Compound; Symmetry; Case; Functional; Remark; Result
Ba₃FeBi₂O₉; #164; -; HISS; -; "density of states within about 0.4 eV of the Fermi level 0.058 states/eV per atom; spin polarisation near the Fermi level -37.46 %; largest spin moment on one atom 4.196 μB"
In₅GaAs₂Sb₄; #5; +3% biaxial strain in the (001) plane; PET-OMAD-S (machine-learned potential); -; lowest optical phonon at the zone centre (negative if imaginary) 38.91 cm⁻¹
Ca₆SnPbNF; #216; -; DFT-PBEsol; -; volume 23 Å³/atom
MgZrIrRh; #216; -; SevenNet-l3i5 (machine-learned potential); -; lowest optical phonon at the zone centre (negative if imaginary) 113.3 cm⁻¹
ordered SnS₀.₄Te₀.₆; #8; -; DFT-PBEsol; -; volume 28 Å³/atom
Hg₂Cd₂SeTe₃; #42; -; DFT-HSE06; -; calculated smallest direct gap 0.641 eV
HgTe; #216; -4.5% biaxial strain in the (001) plane, other dimensions held; Stillinger-Weber (force field); -; "energy relative to the unstrained cell 41.92 meV/atom; mean in-plane stress, positive in tension -4.752 GPa"
Ca₂Pd₄SiGeAs₂; #38; -; PET-MAD-S 1.6 (machine-learned potential); -; volume 18 Å³/atom
BaMgNF; P4/nmm; -; DFT-r2SCAN; doubtful; hole mass (harmonic mean over directions) 1.847 m_e
CdZnSi2Sb4; I-4; -; DFT (LDA); doubtful; electron effective mass 0.04 m_e
Pt₄SO₃; #121; -; DFT-r2SCAN; -; volume 14 Å³/atom
α-MgH2; P42/mnm; at 1.5 GPa; DFT-r2SCAN; without LO-TO splitting; highest zone-center phonon 1574 cm-1